At the r²SCAN level, ScPd$_{5}$Al$_{2}$ [I4/mmm] shows a rigidity modulus of 72.9 GPa, an elastic modulus (E) of 190 GPa, a Poisson ratio of 0.30, a theoretical density of 8.77 g cm⁻³, a B of 162 GPa and a Ranganathan–Ostoja-Starzewski anisotropy index of 0.34.
According to r²SCAN, Ti$_{4}$SnSb$_{2}$ [I-42d] has a rigidity modulus of 62.0 GPa, an elastic modulus (E) of 145 GPa, a Poisson ratio of 0.17, a theoretical density of 6.66 g cm⁻³, a B of 73.5 GPa and a Ranganathan–Ostoja-Starzewski anisotropy index of 0.15.
At the r²SCAN level, TiPt [Pnma] shows a rigidity modulus of 60.4 GPa, an elastic modulus (E) of 164 GPa, a Poisson ratio of 0.35, a theoretical density of 12.5 g cm⁻³, a B of 177 GPa and a Ranganathan–Ostoja-Starzewski anisotropy index of 1.1.
According to r²SCAN, LaY$_{2}$Ga$_{4}$ [Immm] has a rigidity modulus of 53.2 GPa, an elastic modulus (E) of 128 GPa, a Poisson ratio of 0.21, a theoretical density of 5.90 g cm⁻³, a B of 72.1 GPa and a Ranganathan–Ostoja-Starzewski anisotropy index of 0.13.